compound & symmetry & system & functional & remark & result \\
\hline
Al$_{4}$MgZnO$_{8}$ & F$\bar{4}$3m & +2% equibiaxial strain in (111), other strain components zero & GGA-PBE & - & hole eff. mass (directional harmonic avg.) 1.013 mₑ; strain energy per atom 10.34 meV/atom; average in-plane normal stress (+ tensile, − compressive) 8.486 GPa \\
Li6BiAsO8 & P2 & - & GGA-PBEsol & doubtful & hole eff. mass (directional harmonic avg.) 1.997 mₑ \\
PbSiCl$_{6}$ & C2 & uniaxially strained by +2.4% along [100] & PBE+D3(BJ) & - & hole eff. mass (directional harmonic avg.) 2.268 mₑ; strain energy per atom 0.590 meV/atom; tension-positive uniaxial stress 0.342 GPa \\
SnPbO$_{3}$ & Amm2 & - & GLLB-SC & - & hole eff. mass (directional harmonic avg.) 1.021 mₑ \\
In$_{2}$BP$_{2}$As & Imm2 & - & mBJ & - & hole eff. mass (directional harmonic avg.) 0.212 mₑ \\
Ga$_{5}$PAs$_{4}$ & R3m & - & r²SCAN & - & hole eff. mass (directional harmonic avg.) 0.147 mₑ \\
K$_{2}$TaNbO$_{6}$ & R3m & - & revPBE & doubtful & hole eff. mass (directional harmonic avg.) 1.444 mₑ \\
Al2PSb & R3m & at 8 GPa & r²SCAN & - & hole eff. mass (directional harmonic avg.) 0.247 mₑ \\
GaScN$_{2}$ & Pmc2$_{1}$ & fixed GaAlN$_{2}$ cell & GGA-PBE & - & hole eff. mass (directional harmonic avg.) 1.711 mₑ \\
In$_{3}$Ga$_{2}$P$_{5}$ & R3m & (0001) in-plane biaxial strain of -4.5% & LDA & - & hole eff. mass (directional harmonic avg.) 0.166 mₑ; strain energy per atom 49.45 meV/atom; average in-plane normal stress (+ tensile, − compressive) -8.185 GPa \\
In$_{2}$Ge$_{2}$O$_{7}$ & Fd$\bar{3}$m & (001) in-plane biaxial strain of +1.2% & r²SCAN & doubtful & hole eff. mass (directional harmonic avg.) 1.782 mₑ \\
Al$_{2}$AsSb & P$\bar{4}$m2 & - & LDA & - & hole eff. mass (directional harmonic avg.) 0.192 mₑ \\
Ga$_{2}$SeS & P$\bar{6}$m2 & uniaxially strained by -2.4% along [1$\bar{1}$00], zero transverse strain & PBE+D3(BJ) & - & hole eff. mass (directional harmonic avg.) 0.305 mₑ; strain energy per atom 4.726 meV/atom; tension-positive uniaxial stress -2.578 GPa \\
B2NP & P3m1 & - & r²SCAN & - & hole eff. mass (directional harmonic avg.) 0.310 mₑ; polycrystalline shear modulus in the Voigt-Reuss-Hill approximation 194.1 GPa; Hill Young's modulus E$_{H}$ 451.9 GPa; stiffness matrix element C11 464.7 GPa; stiffness matrix element C12 103.7 GPa \\
LuScTaNbO$_{8}$ & P2 & (010) in-plane biaxial strain of +1.5% & GGA-PBEsol & doubtful & hole eff. mass (directional harmonic avg.) 2.250 mₑ \\
GeSi$_{4}$C$_{5}$ & R3m & - & LDA & - & hole eff. mass (directional harmonic avg.) 0.603 mₑ \\
IrHf$_{2}$NbO$_{8}$ & Cmm2 & uniaxially strained by -1.2% along [100] & LDA & - & hole eff. mass (directional harmonic avg.) 1.357 mₑ; strain energy per atom 2.521 meV/atom; tension-positive uniaxial stress -5.488 GPa \\
GeSi$_{2}$O$_{6}$ & C222 & (001) in-plane biaxial strain of -1.5% & GGA-PBEsol & doubtful & hole eff. mass (directional harmonic avg.) 2.485 mₑ \\
ZrO2 & Pca21 & -2% biaxial strain in the (001) plane & GGA-PBEsol & doubtful & hole eff. mass (directional harmonic avg.) 2.323 mₑ \\
Al$_{3}$PAs$_{2}$ & Imm2 & - & LDA & - & hole eff. mass (directional harmonic avg.) 0.272 mₑ; polycrystalline shear modulus in the Voigt-Reuss-Hill approximation 42.85 GPa; Hill Young's modulus E$_{H}$ 109.0 GPa; Poisson's ratio (Hill) 0.273; empirically predicted hardness H$_{V}$ 6.470 GPa \\
Pd3Nb2Se8 & Pbam & +2% biaxial strain in the (001) plane, other dimensions held & r²SCAN & - & hole eff. mass (directional harmonic avg.) 0.802 mₑ; strain energy per atom 2.134 meV/atom; average in-plane normal stress (+ tensile, − compressive) 0.862 GPa \\
HfSi2N4 & R3m & - & GFN1-xTB (tight binding) & doubtful & hole eff. mass (directional harmonic avg.) 2.100 mₑ \\
LiAgF$_{4}$ & P2$_{1}$/c & uniaxially strained by +4.5% along [100], zero transverse strain & GGA-PBEsol & doubtful & hole eff. mass (directional harmonic avg.) 4.902 mₑ \\
HfZr3O8 & I-42m & +1.5% uniaxial strain along [001] & GGA-PBEsol & - & hole eff. mass (directional harmonic avg.) 1.262 mₑ \\